We ran revPBE+D3(BJ) on rock-salt CaSe (Fm-3m) (at 6 GPa) and found that its CBM effective mass is 0.33 m_e.
We ran PBEsol on Al2BP3 (I-4m2) (uniaxially strained by +0.5% along [100]) and found that its CBM effective mass is 0.33 m_e.
We ran PBEsol on InAlN2 (R3m) (-1.6% biaxial strain in the (0001) plane) and found that its CBM effective mass is 0.13 m_e.
We ran PBEsol on In2AlN3 (Imm2) (on the lattice of Ga2AlN3) and found that its CBM effective mass is 0.18 m_e.
When ScAlAs2 (P3m1) is calculated with PBEsol, the CBM effective mass is 0.71 m_e.
When half-Heusler ZrNiGe is calculated with PBEsol, the CBM effective mass is 0.64 m_e.
When Sc3AlN4 (I4/mmm) (under biaxial strain of -0.5% in the (001) plane) is calculated with optB88-vdW (remark: doubtful), the CBM effective mass is 0.22 m_e.
When cubic AlP (uniaxially strained by +2% along [001]) is calculated with PBE, the CBM effective mass is 0.34 m_e.
When GeSiC2 (P-6m2) (uniaxially strained by -2% along [1-100]) is calculated with PBE+D3(BJ), the CBM effective mass is 0.40 m_e.
When AlB2N2P (I-4m2) (under biaxial strain of +2.4% in the (001) plane) is calculated with LDA, the CBM effective mass is 0.34 m_e.
We ran GFN1-xTB (tight binding) on zinc-blende BP (F-43m) (under biaxial strain of -2.4% in the (001) plane) and found that its CBM effective mass is 0.52 m_e. As measured, unstrained BP (zincblende, F-43m) has an electron mass of 0.67 m_e (300 K).
When antifluorite Na2Se is calculated with PBE, the CBM effective mass is 0.24 m_e.
When hexagonal La2O2S (under biaxial strain of +3% in the (0001) plane) is calculated with PBEsol, the CBM effective mass is 0.95 m_e.
We ran PBE on cubic BaF2 (Fm-3m) (P = 7.5 GPa) and found that its CBM effective mass is 0.47 m_e.
We ran PBEsol on wurtzite SiC and found that its CBM effective mass is 0.35 m_e. When SiC (6H, P63mc) is measured, the electron mass is 0.61 m_e.
We ran PBE on Al3P2As (I-4m2) (remark: doubtful) and found that its CBM effective mass is 0.33 m_e.